Simulation summary

Q: What does r2SCAN meta-GGA give for SrCu2Al2 [I4/mmm]?
A: The real part of the dielectric constant at a wavelength of 633 nm is -14 and the imaginary permittivity ε″ at 633 nm is 14.

Task: estimate the r2SCAN meta-GGA result for Ca2MgAg3Sn4 [P-4m2, No. 115].
Answer: real part of the dielectric constant at a wavelength of 633 nm 0.60 and imaginary permittivity ε″ at 633 nm 16

Q: What does r2SCAN meta-GGA give for MgAu5Ga [P4/mmm, No. 123]?
A: The real part of the dielectric constant at a wavelength of 633 nm is -20 and the imaginary permittivity ε″ at 633 nm is 11.

Q: What does r2SCAN meta-GGA give for Hf2W2C3 [C2/m]?
A: The real part of the dielectric constant at a wavelength of 633 nm is 5.2 and the imaginary permittivity ε″ at 633 nm is 14.